DFT results

We ran r2SCAN+rVV10 on a free-standing (100) film of 6 cation layers cut from polar orthorhombic (Pca21) HfO2 (polar axis c, 1×2 cell, bare, doped with 2 Gd for Hf and 1 O vacancy per 51 Å² cell, dopants in the middle layers) (remark: not checked against measurements; the doped film is only metastable) and found that its solution energy (taking up bixbyite Gd2O3 and giving off monoclinic HfO2) is 0.765 eV per Gd and its magnitude of the change on doping in the vacuum-level step is 0.44 eV.